Calculated properties

Cs2NaGeSb2 in Ibam by r²SCAN+rVV10 → interband contribution to ε2 at 0.5 eV 0.15, interband contribution to ε2 at 0.75 eV 0.11, interband contribution to ε2 at 1 eV 0.65, interband contribution to ε2 at 1.25 eV 2.2, interband contribution to ε2 at 1.5 eV 9.5, interband contribution to ε2 at 2 eV 7.3